Computed values

| Compound | Theory | Interface separation energy [J/m2] | Shortest interatomic distance across the interface [Å] | Potential step due to the interface dipole [eV] |
|---|---|---|---|---|
| Imma Ca3GeO(110) on Pnma SrZnO2(100) | r2SCAN+rVV10 | 1.83 | 1.95 | 2.03 |